* Ta2S5 (C2/m), at 0.5 GPa: AM05 theoretical VBM–CBM gap 0.00 eV
* wurtzite silicon carbide, -1% uniaxial strain along [0001]: GW (G0W0@PBE) theoretical VBM–CBM gap 3.15 eV; vs observed: unstrained SiC (2H, P63mc): band gap 3.2 eV